the aqueous equilibrium [Cu(H2O)6]²⁺ + C5H8NO2⁻ ⇌ [Cu(C5H8NO2)(H2O)4]⁺ + 2 H2O, ligand, in any protonation state: L-prolinate by ωB97M-V/C-PCM//B3LYP-D4 with no outer waters (remark: the same calculation in ωB97M-V/SMD missed its lab check) -> log K for binding at 25 °C 23.8
reaction Ru(cyclo[C(CHCH3)CHCHCHCH])(EtCp)* → Ru(EtCp)* + cyclo[C(CHCH3)CHCHCHCH]* on Ru(10-11) by harmonic transition-state theory on RPBE//rev-vdW-DF2 (remark: an adsorbate's ring lies on the surface, and has nearly left its metal; close to its periodic image, so may depend on the cell's size; no saddle, and the path may rise further) -> log10 of the forward rate constant in s⁻¹ at 200 °C 1.7, log10 of the forward rate constant in s⁻¹ at 300 °C 3.8, log10 of the forward rate constant in s⁻¹ at 400 °C 5.3